Computed values

HSE predicts that a neutral S monovacancy (VS) in Zr6MnS2 (P31m) (27-atom host supercell) (remark: doubtful) has a net magnetic moment of the simulation cell (spin only) of 6.435 Bohr magnetons.
GGA-PBEsol gives I substituting for S (site 2 of 3) in Sr2SiS4 (P21/m) (1 in 16) a net magnetic moment of the simulation cell (spin only) of 1 Bohr magnetons and a max. atomic spin moment ms of 0.201 Bohr magnetons.
r2SCAN+D3(BJ)-ATM predicts that a neutral N self-interstitial (N_i) in Mo2N3 (Cm) (30-atom host supercell) has a net magnetic moment of the simulation cell (spin only) of 0.960 Bohr magnetons and a max. atomic spin moment ms of 0.354 Bohr magnetons.
r2SCAN+D3(BJ)-ATM predicts that S on the Br site (SBr) in NbOCl2Br (C2) (1/6 substitution) has a net magnetic moment of the simulation cell (spin only) of 1 Bohr magnetons and a max. atomic spin moment ms of 0.649 Bohr magnetons.
OFR2 predicts that a neutral Zn monovacancy (VZn) (site 3 of 5) in MgZn5S2Se4 (Cm) (24-atom host supercell) (remark: doubtful: the moment doesn't fit the electron count, so bands are partly filled on this k-mesh) has a net magnetic moment of the simulation cell (spin only) of 1.357 Bohr magnetons and a max. atomic spin moment ms of 0.194 Bohr magnetons.
GGA-PBEsol predicts that Br on the O site (BrO) in NiAs-type BaO (P6_3/mmc) (6.25% Br doping) (remark: doubtful) has a net magnetic moment of the simulation cell (spin only) of 0.247 Bohr magnetons and a max. atomic spin moment ms of 0.006 Bohr magnetons.
RS-DDH gives a neutral Na monovacancy (VNa) in antifluorite Na2Se (24-atom host supercell) a net magnetic moment of the simulation cell (spin only) of 1 Bohr magnetons and a max. atomic spin moment ms of 0.151 Bohr magnetons.
GGA-PBEsol gives P on the S site (PS) (next to 1 Mg and 3 Y) in Mg2Y3CrS8 (R-3m) (1/16 substitution) (remark: doubtful: the moment doesn't fit the electron count, so bands are partly filled on this k-mesh) a net magnetic moment of the simulation cell (spin only) of 6.556 Bohr magnetons and a max. atomic spin moment ms of 2.796 Bohr magnetons.
LDA predicts that Zr substituting for Sc (site 2 of 2) in Sc2InAl2N5 (I4mm) (1 in 10) (remark: doubtful) has a net magnetic moment of the simulation cell (spin only) of 0.333 Bohr magnetons and a max. atomic spin moment ms of 0.055 Bohr magnetons.
GGA-PBEsol gives Au on the Hg site (AuHg) (site 2 of 2) in CdHgTe2 (P3m1) (1/8 substitution) (remark: doubtful: the moment doesn't fit the electron count, so bands are partly filled on this k-mesh) a net magnetic moment of the simulation cell (spin only) of 0.523 Bohr magnetons and a max. atomic spin moment ms of 0.057 Bohr magnetons.
r²SCAN gives a neutral Ge monovacancy (VGe) (site 2 of 2) in TiGe3O8 (P2/m) (48-atom host supercell) a net magnetic moment of the simulation cell (spin only) of 4 Bohr magnetons and a max. atomic spin moment ms of 0.684 Bohr magnetons.
GAM gives In substituting for Mg in MgCd3Po4 (I-42m) (1 in 4) (remark: doubtful) a net magnetic moment of the simulation cell (spin only) of 0.463 Bohr magnetons and a max. atomic spin moment ms of 0.067 Bohr magnetons.